Within scalar-relativistic CCSD(T), a free pair of neutral sodium and antimony atoms (lowest electronic state found, relative to the separate atoms) (remark: not checked against measurements) is found to have an interaction energy (1.1 Å apart) of 62.83 eV, an interaction energy (1.2 Å apart) of 41.24 eV, an interaction energy (1.3 Å apart) of 27.84 eV, an interaction energy (1.4 Å apart) of 19.31 eV, an interaction energy (1.5 Å apart) of 13.71 eV and an interaction energy (1.6 Å apart) of 9.912 eV. Within r2SCAN, the Σ43 (335)[1-10] symmetric tilt grain boundary in fcc Al (remark: not checked against measurements) is found to have a work of separation to the crystal's plain, relaxed faces of 1.54 J/m² and a work of cleaving the perfect crystal on the boundary's planes of 2.10 J/m². Within r²SCAN ΔSCF, an added O atom (bonded to 5 Ta at 2.11 to 2.54 Å; in the electrode's outer plane) at O on N's site (in the electrode's outer plane) in a stack of metal-insulator-metal stack (monoclinic HfO2(001), TaN(001) electrodes) (remark: atoms' shifts narrowly missed their lab check; one small model of the interface; the stack has a lower, rebuilt form; the oxide's binding energies are probably too high) is found to have a core-level O 1s binding energy (from the Fermi level, calibrated to one measured line) of 531.69 eV. Within r²SCAN + T-matrix and Boltzmann transport, the Mn interstitial (Mn(i)) in cubic diamond (carbon) (charge +1, no free-carrier scattering, 1e20 defects/cm³) (remark: this method missed its lab check on dopants that give free carriers; rough, as a distortion around the defect is nearly unstable) is found to have a mean phonon-defect scattering rate from the force-constant change alone (4 THz) of 17 ns⁻¹, a mean phonon-defect scattering rate from the force-constant change alone (6 THz) of 570 ns⁻¹, a mean phonon-defect scattering rate from the force-constant change alone (8 THz) of 350 ns⁻¹, a mean phonon-defect scattering rate from the force-constant change alone (12 THz) of 230 ns⁻¹, a mean phonon-defect scattering rate from the force-constant change alone (16 THz) of 220 ns⁻¹ and a mean phonon-defect scattering rate from the force-constant change alone (24 THz) of 200 ns⁻¹. Within r²SCAN ΔSCF on r²SCAN+rVV10 geometries, a Ga atom (bonded to C, and to O of the surface) of intact adsorbed GaMe on hydroxyl-covered (0001) face of alpha-Al2O3 bearing 15.3 bridged OH groups per square nanometre (coverage 0.73 per nm²) (remark: not checked against measurements) is found to have a core-level Ga 2p3/2 binding-energy shift (relative to Ga bonded to C in gaseous GaMe) of -2.77 eV, an initial-state part of the Ga 2p3/2 shift (relative to Ga bonded to C in gaseous GaMe) of -1.21 eV and a final-state (screening) part of the Ga 2p3/2 shift (relative to Ga bonded to C in gaseous GaMe) of -1.56 eV. the gas-phase reaction Cu(acac)2 → Cu(acac)(CH3) + CH3C(O)CHCO (acac: acetylacetonate) was studied in PBE0-D3(BJ) (remark: not checked against measurements), where its reaction enthalpy at 298 K equals 264.3 kJ/mol and its reaction entropy at 298 K and 1 bar equals 224 J/(mol K). a free pair of neutral hydrogen and carbon atoms (lowest electronic state found, classical scattering by the repulsive part of the potential, by centre-of-mass energy) was studied in scalar-relativistic Hartree-Fock (remark: not checked against measurements), where its momentum-transfer cross section (at 100 eV) equals 0.377 Å², its momentum-transfer cross section (at 300 eV) equals 0.129 Å² and its momentum-transfer cross section (at 1000 eV) equals 0.0280 Å². a free pair of neutral titanium and silver atoms (lowest electronic state found) was studied in scalar-relativistic r²SCAN, where its highest occupied orbital energy (0.6 Å apart) equals -3.33 eV, its highest occupied orbital energy (0.7 Å apart) equals -3.79 eV, its highest occupied orbital energy (0.8 Å apart) equals -3.92 eV, its highest occupied orbital energy (0.9 Å apart) equals -4.08 eV, its highest occupied orbital energy (1 Å apart) equals -4.14 eV and its highest occupied orbital energy (1.1 Å apart) equals -4.09 eV.